DFT results

V_O defect in the interface region of SiO₂ on Si(110), 3.4 Å from interface 2 in a-SiO₂, coordinated by 2 Si by HSE (remark: one site in one model; the carrier is trapped on other atoms nearby; its rebonding leaves an atom further out short of a bond) -> R_min(Si-Si) across the vacancy (charge +1) 5.23 Å, largest Hirshfeld-projected spin on any one atom, an Si atom, charge state +1 0.52 Bohr magnetons